Formula, Symmetry, System, Functional, Surface energy per unit area [J m⁻²]
W2Be3Si (110), "Cmcm, No. 63", -, DFT-r2SCAN, 2.5
AgNbO2F2, Cmmm, (010) surface, DFT-r2SCAN, 0.3
Ta3Re4Al (211), "I4/mmm, No. 139", -, DFT-PBEsol, 3.6
tenorite (CuO), -, (110) facet, r²SCAN+U+rVV10, 1.7